| Compound | Case | Functional | Remark | Reaction energy with each species adsorbed separately [eV] |
|---|---|---|---|---|
| elementary step CH$_{3}$OH* + Cl* → CH$_{3}$O* + HCl* on Mo(110) | - | r2SCAN+rVV10//rev-vdW-DF2 | not checked against measurements | 0.99 |
| reaction Si(CH3)(N(C(CH3)(NCH3))(CH3))* → Me-amd* + SiCH3* on Ru(0001) | Me-amd: N,N'-dimethylacetamidinate | rev-vdW-DF2 | not checked against measurements | -0.20 |